Crystal, Space group, Case, Method, Remark, Computed lowest direct bandgap [eV], measured
SnGeSb4Te8, -, sheet, HSE06, -, 1.097, -
Al2PSb, No. 156, "uniaxial ε_[11-20] = -1.5%, ε_⊥ = 0", HSE06@PBE, -, 0.907, -
AlInCu2O4, No. 10, -, HSE06, -, 2.666, -
high-temperature clinoenstatite (MgSiO3), -, -2% [010] uniaxial strain, LDA, -, 4.761, "unstrained MgSiO3 (enstatite, Pbca): band gap = 8.8 eV (300 K, normal-incidence specular reflectance)"
HfSi2N4, No. 74, -, PBE0@PBE, -, 2.579, -
BiAlPb2O6, No. 225, at 4 GPa, HSE06@PBE, -, 1.985, -
NbTaN2, No. 8, -, HSE06, -, 1.286, -
Mg3Cd2Zn3S8, Cmm2, on the lattice of Mg3Cd2Zn3Se8, PBE0@PBE, -, 3.359, -
TiZr2HfO8, No. 6, +3.6% [100] uniaxial strain, PBE, -, 3.347, -
SnSi5, No. 156, -, PBE0, "doubtful: the step to a band edge, which was taken from another method's bands, may not hold here", 1.691, -
AlIn4ScN6, No. 8, +2% [100] uniaxial strain, r²SCAN, -, 1.076, -
SnMg4SiO8, No. 216, +3% equibiaxial strain in (001), PBE+D3(BJ), -, 2.848, -